Simulation summary

| Crystal | Symmetry | Theory | Remark | Result |
|---|---|---|---|---|
| LiAlI₄ (lithium tetraiodoaluminate) | I4̄ | r²SCAN | - | mh* (harmonic average over directions) 1.415 m_0 |
| CsHSe | Ama2 | MGGAC | - | mh* (harmonic average over directions) 1.314 m_0 |
| La₂S₂Se | Immm | WC | - | mh* (harmonic average over directions) 0.642 m_0 |
| SnPb₂O₆ | C2/m | r²SCAN | - | mh* (harmonic average over directions) 2.254 m_0; largest normal-mode wavenumber at the simulation cell's Brillouin-zone center 699.4 cm^-1; excess enthalpy over a mechanical mixture of C2/m PbO₂ and C2/m SnO₂ 4.174 meV atom⁻¹ |
| CsNaMg₂P₂ | P4mm | BEEF-vdW | - | mh* (harmonic average over directions) 0.750 m_0 |
| ZnCd₂C₃N₆ | C2/m | MS-B86bl | doubtful | mh* (harmonic average over directions) 0.893 m_0 |
| In8P7As | F-43m | AM05 | - | mh* (harmonic average over directions) 0.092 m_0 |
| CsGaSe2 | C2/c | r2SCAN+D4 | - | mh* (harmonic average over directions) 1.428 m_0 |